Computed values

compound	symmetry	theory	result
Mg2Ag5Al5	Pmmm	DFT-r2SCAN	density of electronic states at εF 0.29 per eV per atom
ordered Ba0.5Ca0.5Sn2	F-43m, cubic	DFT-r2SCAN	Re εr at 633 nm wavelength -15; imaginary relative permittivity (2nk) at 633 nm 11
Zr3Rh2CuAl3	P-62m, hexagonal	DFT-r2SCAN	reflectance at a wavelength of 450 nm 54 %; reflectance at a wavelength of 550 nm 59 %; reflectance at a wavelength of 633 nm 57 %; reflectance at a wavelength of 650 nm 57 %
Sr2Mg4Sn3Bi	P-4m2, tetragonal	DFT-r2SCAN	dNN(Mg–Sn) 2.74 angstrom; dNN(Mg–Bi) 2.93 angstrom; dNN(Sr–Mg) 3.73 angstrom
SrCeCuSe4	P21/m, monoclinic	r2SCAN+rVV10	formation enthalpy -1.55 eV/atom
KLiPbF6	P-31c, trigonal	DFT-r2SCAN	effective mass of electrons in the (001) plane 1.1 m0; electron effective mass along the c axis 1.7 m0
Na2CuNbS4	P-42m, tetragonal	r2SCAN+rVV10	occupation n_3d per Cu atom 9.6; occupied Cu 3d band centre relative to the VBM -1.67 eV; occupation n_4d per Nb atom 4.0; occupation n_3p per S atom 4.8; occupied S 3p band centre relative to the VBM -2.31 eV
Nb2CrMn3	R-3m	DFT-r2SCAN	average atomic basin volume of niobium from Bader analysis 15.5 Å³; average atomic basin volume of chromium from Bader analysis 13.0 Å³; average atomic basin volume of manganese from Bader analysis 13.6 Å³